Simulation summary

According to BEEF-vdW, the Y₄SeS₂ (10-11) surface (space group No. 166) (film thickness 10.0 Å) (remark: doubtful: it includes the strain energy of another functional's geometry) has a surface energy γ of 1.1 J m-2. According to DFT-PBEsol, the MgPt₂Zn₂Ga₂ (11-20) surface (space group No. 166) (film thickness 4.3 Å) has a surface energy γ of 1.1 J m-2. According to DFT (LDA), the NaSnF₂Br (010) surface (space group No. 11) (film thickness 8.1 Å) (remark: doubtful: it includes the strain energy of another functional's geometry) has a surface energy γ of 0.3 J m-2. According to rigid-ion Morse (force field), the LiCrGe₂O₆ (001) surface (space group No. 15) (film thickness 10.2 Å) has a surface energy γ of 1.8 J m-2. According to PBEsol+D3(BJ), the LiCl (10-10) surface (space group No. 194) (film thickness 12.3 Å) (remark: doubtful: it includes the strain energy of another functional's geometry) has a surface energy γ of 0.5 J m-2. At the hybrid DFT (HSE06) level, the (11-20) surface of AuInBi (space group P3m1) (9.4 Å film) (remark: doubtful: it includes the strain energy of another functional's geometry) shows a surface energy γ of 0.5 J m-2. According to r2SCAN+rVV10, the Sc₂NiGa (110) surface (space group No. 123) (film thickness 4.5 Å) has a surface energy γ of 1.6 J m-2. At the DFT-PBEsol level, the NiFe (001) surface (space group No. 141) (film thickness 12.4 Å) shows a surface energy γ of 2.7 J m-2.